iron gallium sulfide Fe₄GaS₈ (#216)
functional: r2SCAN+rVV10
volume: 16.6 Å³ per atom